Computed values

crystal  symmetry  functional  interband ε2 at 3 eV  interband ε2 at 5 eV
monoclinic Al₃Ru₂La₂  C2/m  r2SCAN  14  6.9
monoclinic Zr₂SeS₂  C2/m  r2SCAN  4.6  8.1
Zr2NiSiP  P63/mmc  r2SCAN  17  9.9
Zr2Rh3Si4  Cmce  r2SCAN  11  11